Computed values

Q: What does HSE06 (relaxed in HSE06) give for the nitrogen-on-oxygen substitutional defect in InGaZnO₄ (amorphous, 3 K/ps cooling) (at an O site originally bonded to Ga at 1.89 Å, Ga at 1.89 Å, Ga at 1.92 Å) (remark: a learned potential made the glass; not checked against measurements, and a related check on crystals missed; one site in one model; includes a lasting rearrangement of the glass)?
A: The effective electron correlation energy (U) is -0.63 eV.